Computed values

We ran ωB97M-V//ωB97X-D3(BJ) on gaseous Zr(NMe2)3(O2CH) (name: tris(dimethylamido)(formato)zirconium) and found that its positive-ion energy change on relaxing from the neutral's geometry is -0.87 eV.